r²SCAN+rVV10 predicts that the band of the Ge-H stretch of GeH bonded to three Si (one mode per cell) at the reacting site after the step NH3(g) → NH2* + H* (at neighbouring atoms of two dimers in one row (bare Ge and bare Ge)) on pristine Si(001)(2×1) (lateral cell size 2.4 nm²) (remark: the product may have lower forms) has an average length of the bonds undergoing the stretching vibration of 1.532 Å and a Cartesian interatomic force constant along the bond of 15.7 eV/Å².
TASK predicts that an As dangling bond (backed by two Ga) with Se in place of the As near the interface of Al2O3 on As-terminated GaAs(001) (depth 0.7 Å in the GaAs, upper As-terminated (001) face against Al2O3, interface 1) (remark: one site in one model; one charge is only metastable; the carrier is trapped on other atoms nearby; the same calculation in HSE06 missed its lab check) has a +2/+1 trap level above the GaAs valence band edge of -0.55 eV and a +1/0 trap level above the GaAs valence band edge of -0.33 eV.
r²SCAN+rVV10 predicts that a niobium cluster of 5 atoms on Ru(0001) precovered with a complete H layer in fcc threefold hollows (most favorable adsorption geometry found, cluster unreacted with the surface) (remark: this method missed its lab check; a larger cell may hold a lower, longer shape; rests on an intact structure that is metastable against reacting with the surface) has an energy gain per atom on clustering of isolated adatoms (positive if clustering is favourable) of 0.16 eV, a detachment energy of one atom to an isolated adatom of 0.41 eV, a formation energy per atom relative to the bulk metal of 1.39 eV, a mean adsorption energy per atom relative to free atoms (positive = exothermic) of 5.37 eV and a binding energy relative to separate adsorbed clusters of 3 and 2 atoms (positive if bound) of 1.37 eV.
r²SCAN on HSE06 geometries gives Hf_Si-Zr_Si in α-quartz SiO2 (#154) (charge +1, spin 1/2, about C1 symmetry, nucleus: O with 1 Si at 1.62 Å and 1 Zr at 1.93 Å, 2.48 Å from the atom with the most spin) a ¹⁷O quadrupole coupling constant of -2.32 MHz and a Voronoi spin population of the atom of 0.085 electrons.